First-principles data

* Sc4O4I3Br (Cm): r²SCAN+D3(BJ)-ATM reciprocal of the direction-averaged inverse hole effective mass 0.698 m_e
* monoclinic ordered Sn0.75Ge0.25S0.5Se1.5 (Pm): r²SCAN+D3(BJ) E_mix (ref. Sn2SSe3 and Ge2SSe3, both Pmn21) 11.48 meV/atom